At the r2SCAN level, Li4Co7O16 (P2_1) shows a Debye characteristic temperature from elastic data of 560.2 K.
At the PBEsol level, Ti3ZrC3 (Cmcm) shows a Debye characteristic temperature from elastic data of 726.8 K.
According to SevenNet-0 (machine-learned potential), NpP (P-6m2) has a Debye characteristic temperature from elastic data of 218.2 K.
At the MACE-MPA-0 (machine-learned potential) level, Cr2GaN (R3m) shows a Debye characteristic temperature from elastic data of 481.6 K.
According to r2SCAN, BaSrGe2Se4 (P2/m) has a Debye characteristic temperature from elastic data of 260.2 K.
According to LDA, BaPbCl4 (P4/mmm) has a Debye characteristic temperature from elastic data of 187.5 K.
At the r2SCAN level, Ba4CuAgSi6 (Fmm2) shows a Debye characteristic temperature from elastic data of 328.0 K.
At the r2SCAN level, SrAuAs (P-6m2) shows a Debye characteristic temperature from elastic data of 230.2 K.
According to r2SCAN, Y4CoPtPd (P2/m) has a Debye characteristic temperature from elastic data of 245.1 K.
According to HSE06, ZrCoGa2 (Cmcm) has a Debye characteristic temperature from elastic data of 420.4 K.
At the LDA level, Cs2K2HgSb2 (R-3m) shows a Debye characteristic temperature from elastic data of 102.8 K.
According to r2SCAN, URh2Ga2 (Fmmm) (remark: doubtful) has a Debye characteristic temperature from elastic data of 271.2 K.
According to r2SCAN, RhBO3 (R-3c) has a Debye characteristic temperature from elastic data of 708.5 K.
At the r2SCAN level, Mg2Zn5S7 (R3m) shows a Debye characteristic temperature from elastic data of 355.2 K.
According to rev-vdW-DF2, CoAsO4 (Pnc2) has a Debye characteristic temperature from elastic data of 766.5 K.
According to PBEsol, HgZnS2 (P6_3mc) has a Debye characteristic temperature from elastic data of 228.3 K.